Within PBE+D3(BJ), trigonal Ga5AlAs6 (space group P3m1) is found to have a theoretical width of the largest electronic gap close to EF of 0.270 eV and a theoretical occupied-unoccupied gap of 0.270 eV.
B_C in hexagonal NbMoCN (space group P6_3mc) (1 in 8) was studied in PBE, where its a equals 2.935 Å, its cell parameter along the c axis equals 11.56 Å, its average nearest-neighbor distance at the 6-coordinate dopant site equals 2.247 Å and its relative variation of the volume per atom equals 0.660 %.
Within PBE, a (101)-oriented rutile GeO2 surface (space group P4_2/mnm) (9.7 Å film) is found to have a conduction band minimum below the vacuum level of 5.32 eV.
Within MACE-MPA-0 (machine-learned potential), TaNbMo2Al12 (space group Pmmm) is found to have an incompressibility of 159 GPa.
a (100)-oriented tetragonal PtCoAl surface (space group I4mm) (6.9 Å film) was studied in PBEsol, where its theoretical electronic band gap equals 0.00 eV.
Within r²SCAN+rVV10, a two-dimensional crystal of 2H-MoTe2 (space group P6_3/mmc) (3 layers) is found to have a cleavage energy Ecl of 0.38 J/m^2.
Within WC, a (100)-oriented orthorhombic PdSeS surface (space group Pca2_1) (11.6 Å film) (remark: doubtful) is found to have a density of electronic states g(E) within roughly 0.2 eV on either side of the Fermi level of 0.240 states/eV per atom.
The (100) surface of RuC2 (space group Pmmn) (3.8 Å film) was studied in PBEsol, where its work function equals 4.80 eV.
Within r²SCAN+D3(BJ), TaMoS2Se2 (space group P-6m2) is found to have a density of electronic states g(E) within roughly 0.4 eV on either side of the Fermi level of 0.416 states/eV per atom.
Within RPBE+D3, a sheet of LiBiCl4 (space group C2/m) (1 layer) is found to have an ionisation energy of 7.38 eV.
Within SevenNet-0 (machine-learned potential), a neutral Ga interstitial in GaAlN2 (space group P3m1) (32-atom cell, from the pure elements) is found to have a defect formation energy of 7.51 eV.
A neutral C interstitial in rhombohedral graphite (C) (space group R-3m) (32-atom cell, from the pure elements) was studied in SCC-DFTB+LJ (tight binding) (remark: doubtful: it includes the strain energy of another functional's geometry), where its defect formation energy equals 8.28 eV.